DFT results

With r²SCAN+D4, we obtain for HfZrPt2GeSi (space group P21/m) a density of 12.79 g/cm³, an energy above competing phases of 32 meV/atom and a states at Fermi level of 0.07 per eV per atom.
With r²SCAN+U, we obtain for Ti3O2 (space group I4/mmm, tetragonal) a density of 5.14 g/cm³.
Calculations on Zn2PN3 (space group Cc, monoclinic) with r²SCAN yield a density of 5.41 g/cm³, an energy above competing phases of 15 meV/atom and a cohesive energy of 3.98 eV/atom.
With r²SCAN, we obtain for Ni2MoSi2 (space group I4/mmm, tetragonal) a density of 7.49 g/cm³, an energy above competing phases of 249 meV/atom, a cohesive energy of 5.12 eV/atom and a states at Fermi level of 0.52 per eV per atom.
As measured, Mg2SnO4 (Fd-3m) has a density of 4.74 g/cm³. Calculations on Mg2SnO4 (space group I4/mmm) with r²SCAN+rVV10 yield a density of 5.03 g/cm³ and a cohesive energy of 5.09 eV/atom.
With r²SCAN, we obtain for ordered Sr0.6Ca0.4O (space group Immm, orthorhombic) a density of 4.44 g/cm³, an energy above competing phases of 28 meV/atom and a cohesive energy of 5.42 eV/atom.
Calculations on Y3B2 (space group Pmmm, orthorhombic) with r²SCAN yield a density of 4.63 g/cm³, an energy above competing phases of 48 meV/atom, a cohesive energy of 5.28 eV/atom and a states at Fermi level of 0.64 per eV per atom.
With r²SCAN, we obtain for ZrAlLaO5 (space group Pbam, orthorhombic) a density of 5.43 g/cm³, an energy above competing phases of 131 meV/atom and a cohesive energy of 6.96 eV/atom.
With r²SCAN, we obtain for Sc6Ge (space group P-31m, trigonal) a density of 3.29 g/cm³, an energy above competing phases of 254 meV/atom, a cohesive energy of 4.10 eV/atom and a states at Fermi level of 0.25 per eV per atom.
With r²SCAN+rVV10, we obtain for MoPtO5 (space group P-1, triclinic) a density of 7.97 g/cm³, an energy above competing phases of 51 meV/atom and a cohesive energy of 5.20 eV/atom.
Calculations on Zr3Se5 (space group P3m1, trigonal) with r²SCAN+rVV10 yield a density of 5.78 g/cm³, an energy above competing phases of -2 meV/atom, a cohesive energy of 5.52 eV/atom and a states at Fermi level of 0.41 per eV per atom.
With r²SCAN, we obtain for Ta2ZnN4 (space group Fd-3m, cubic) a density of 9.66 g/cm³ and a cohesive energy of 6.21 eV/atom.
When Mo2ZrO8 (C2/c) is measured, the density is 4.771 g/cm³ (monoclinic, powder, X-ray density, X-ray diffraction). Calculations on β-Mo2ZrO8 with r²SCAN yield a density of 4.75 g/cm³, an energy above competing phases of -9 meV/atom and a cohesive energy of 6.14 eV/atom.
With r²SCAN+rVV10, we obtain for CoInIrS4 (space group Imma) a density of 6.24 g/cm³, an energy above competing phases of 37 meV/atom and a cohesive energy of 4.50 eV/atom.
With r²SCAN+rVV10, we obtain for SnAg3LaO5 (space group I4/mmm, tetragonal) a density of 7.04 g/cm³, an energy above competing phases of 221 meV/atom, a cohesive energy of 4.58 eV/atom and a states at Fermi level of 0.13 per eV per atom.
With r²SCAN, we obtain for Cu2TaBaAs3 (space group Pnma, orthorhombic) a density of 7.83 g/cm³, a cohesive energy of 4.37 eV/atom and a states at Fermi level of 0.157 per eV per atom.
With r²SCAN+rVV10, we obtain for VRhS3 (space group R-3, rhombohedral) a density of 4.97 g/cm³, an energy above competing phases of 92 meV/atom, a cohesive energy of 4.86 eV/atom and a states at Fermi level of 0.17 per eV per atom.
With r²SCAN, we obtain for Ni17Ba2 (space group R-3m, rhombohedral) a density of 8.34 g/cm³, an energy above competing phases of 114 meV/atom, a cohesive energy of 4.27 eV/atom and a states at Fermi level of 0.98 per eV per atom.
With r²SCAN, we obtain for RuZnY2O6 (space group P21/m, monoclinic) a density of 5.97 g/cm³.
Calculations on TaAgBa2O5 (space group Cmcm, orthorhombic) with r²SCAN yield a density of 7.32 g/cm³, an energy above competing phases of 34 meV/atom and a cohesive energy of 5.93 eV/atom.
When VScO4 (I41/amd) is measured, the density is 3600 kg/m³, or 3.6 g/cm³. With r²SCAN, we obtain for VScO4 (space group P2/c, monoclinic) a density of 4.34 g/cm³, an energy above competing phases of 57 meV/atom and a cohesive energy of 6.43 eV/atom.
With r²SCAN+rVV10, we obtain for GeNb2O7 (space group C2/c) a density of 5.62 g/cm³, an energy above competing phases of 45 meV/atom and a cohesive energy of 6.33 eV/atom.
With r²SCAN, we obtain for ZnPd7Ni4 (space group P4/mmm, tetragonal) a density of 10.74 g/cm³, an energy above competing phases of 46 meV/atom, a cohesive energy of 4.15 eV/atom and a states at Fermi level of 1.11 per eV per atom.
Calculations on Au2Ga (space group Pnma) with r²SCAN yield a density of 14.02 g/cm³, a cohesive energy of 3.41 eV/atom and a states at Fermi level of 0.283 per eV per atom.